zinc beryllium sulfide Zn4BeS5 (I-4m2, no. 119), element: Be, hole: whole; r2SCAN, with a whole hole; position of the first maximum in the first derivative of the full-core-hole Be K-edge XAS spectrum 115.7 eV; photon energy of the first Be K-edge NEXAFS peak (FCH) 116.5 eV; Be K-edge XANES first-peak cross section (full core hole) 10.120 Mb; energy of the strongest Be K-edge peak (full core hole) 116.5 eV